Calculated properties

Calculations on alpha-cristobalite-like CO₂ [P4₁2₁2] with DD-RSH-CAM yield a calculated band gap of 11.65 eV.

With PBEsol, we obtain for Mg₂SSe [R-3m] (under an applied pressure of 5 GPa) a lowest zone-center optical phonon frequency (negative if imaginary) of 157.3 1/cm, an isotropic average of the lattice thermal conductivity tensor at 300 K of 9.673 W m-1 K-1, a κ_L (⊥ c, 300 K) of 9.428 W m-1 K-1, a phonon thermal conductivity along the c-axis at 300 K of 10.16 W m-1 K-1 and an average lattice thermal conductivity of the isotopically pure crystal at 300 K of 10.12 W m-1 K-1.

With r²SCANh+SOC, we obtain for MgGa2HfO6 [R3] (+2.4% uniaxial strain along [11-20], other dimensions held) a calculated band gap of 5.03 eV.

With r2SCAN, we obtain for Ti₂GaGe₃ [Amm2] (biaxial ε_∥ = +2.4%, (001) plane) a maximum first-shell bond length around germanium of 3.216 angstrom and a strain perpendicular to the (001) plane of -1.410 %.

Calculations on Ge₂Sn₃ [R3m] (biaxial ε_∥ = +1.5%, (0001) plane) with PBEsol yield a volume per atom of 30.5 A^3/atom.

Calculations on Mg3VO4 [P2/c] (-3.6% biaxial strain in the (100) plane) with PET-OMat-S (machine-learned potential) yield an E(ε) − E(0) of 29.27 meV/atom and an avg. in-plane stress (+ = tension) of -13.76 GPa.

Calculations on W3P2N [R32] with PET-OMAD-S (machine-learned potential) yield a transverse elastic wave velocity in the polycrystal of 2.786 km/s and a Debye characteristic temperature from elastic data of 396.7 K.

Calculations on MgCdO₂ [R-3m] with PBEsol+D3(BJ) yield a total (electronic + ionic) dielectric constant of 14.0.

Calculations on Mo2P3 [P-6m2] (+2.25% biaxial strain in the (0001) plane) with revTPSS yield a volume per atom of 15.8 A^3/atom.

With HSE06, we obtain for Mg₅SSe₄ [Immm] (under an applied pressure of 2 GPa) a calculated E_g (direct) of 2.774 eV.

With HSE12, we obtain for SrAuCuGe₂ [I-4m2] a density of electronic states g(E) within roughly 0.2 eV on either side of the Fermi level of 0.259 states/eV per atom.

Calculations on In₄Bi₃N [P-43m] with PET-OMAD-S (machine-learned potential) (remark: doubtful: the cell and its end members may not have kept one structure) yield an enthalpy of mixing ΔH_mix from the F-43m end members InN and InBi of 155.7 meV/atom.

With PBEsol, we obtain for half-Heusler TiPdGe a K_0 of 150 GPa.

Calculations on SrZrO3 [C2/m] with r2SCAN yield a heat of formation of -3.49 eV per atom. In experiments on SrZrO3 (Pnma), the formation enthalpy is -1767.3 kJ/mol (298 K).

With r2SCAN, we obtain for LiAgGa2S4 [I-42m] a theoretical density of 3.856 g/cm^3, an average distance from each atom to its closest neighbor of 2.341 angstrom, a unit-cell edge length a of 5.270 angstrom, a unit-cell parameter c of 11.86 angstrom and a mean bond length at the Ga site for 4-fold coordination of 2.297 angstrom.

With PBEsol, we obtain for CuHg₂GaTeS₃ [Cm] a volume per atom of 23.6 A^3/atom.